At the DFT (r2SCAN) level, Ta5Mn4Fe (P4/mmm) (at 16 GPa) shows a density of states within about 0.2 eV of the Fermi energy of 0.338 states/eV per atom, a spin polarization P close to the Fermi level of 43.29 % and a maximum local spin moment of 1.199 Bohr magnetons.
At the MACE-MPA-0 (machine-learned potential) level, Zr4PtCu (I422) (biaxially strained by -2% in the (100) plane) shows an E(ε) − E(0) of 6.072 meV atom⁻¹ and an average in-plane stress (tensile positive) of -2.485 GPa.
At the DFT (r2SCAN) level, Mn5Ga (Cmmm) (+1% (001) biaxial strain, out-of-plane dimension fixed) (remark: doubtful) shows a net magnetic moment μ of 0.40 μ_B/atom.
At the PET-OMat-S (machine-learned potential) level, AuAg (I41/amd) (I41/amd before relaxation) shows a bulk modulus K of 111 GPa.
At the DFT (PBEsol) level, Zr5PtFe4 (P4/mmm) (spins ferromagnetic) shows a net magnetic moment μ of 0.14 μ_B/atom.
According to mBEEF, LaAgC (P4/nmm) (at the lattice parameters of LaAgO) has a theoretical energy gap of 0.00 eV.
According to hybrid DFT (HSE06), Ta3Co5 (Cmmm) (P = 16 GPa) has a density of states within about 0.2 eV of the Fermi energy of 0.330 states/eV per atom.
At the DFT (PBEsol) level, CsHF2 (P63/mmc) shows an ε(0) of 5.7.
According to DFT (r2SCAN), hexagonal perovskite BaNiO3 (biaxially strained by +2% in the (0001) plane) has a theoretical energy gap of 1.66 eV.
At the DFT (PBEsol) level, BaCaAg2As2 (P-3m1) shows an average volume per atom of 24.1 Å^3/atom.
At the HISS level, HgMn3Se3Te (P3m1) (spins ferromagnetic) shows a theoretical energy gap of 1.24 eV.
At the SevenNet-l3i5 (machine-learned potential) level, ordered K0.5Li0.5NbO3 (Amm2) shows a lowest zone-center optical phonon frequency (negative if imaginary) of -171.2 1/cm.